First-principles data

the aqueous cleavage of the Si-P bond of SiF3-PH2 (a cluster model of phosphorus-doped silicon) by water, 3 further explicit waters, in pure water, associative path; ωB97M-V/SMD//B3LYP-D4 (remark: this method missed its lab check); electronic energy of the first intermediate (adduct) relative to the separated reactants: -35.3 kJ mol⁻¹; electronic energy of the hydrogen-transfer transition state (TS2) referenced to the infinitely separated reactants: -28.3 kJ mol⁻¹; electronic energy of the second reaction intermediate (adduct) measured from the reactants at infinite separation: -42.2 kJ mol⁻¹; third transition-state electronic energy for 2 hydrogen transfers, referenced to infinitely separated reactants: 6.3 kJ mol⁻¹; E_el(INT3, adduct) − E_el(separated reactants): -28.9 kJ mol⁻¹; E(adduct INT4) − E(separated reactants): -79.9 kJ mol⁻¹
aq. H2O2 oxidation of Ge(SiH3)2(OH)-SiH3 (Ge-Si bond, SiGe cluster model), stepwise oxidation mechanism, 3 additional explicit waters, etchant concentration 1 mol/L; ωB97M-V/SMD//B3LYP-D4 (remark: this method missed its lab check); electronic energy of the first intermediate relative to the separated reactants (with the bond whole): 19.9 kJ/mol; electronic energy of the hydrogen-transfer transition state (TS2) referenced to the infinitely separated reactants: 21.4 kJ mol⁻¹; electronic energy of the second intermediate relative to the separated reactants (with the bond whole): -12.0 kJ/mol; electronic energy of the third intermediate relative to the separated reactants (with the bond broken and nothing in its place): -17.5 kJ/mol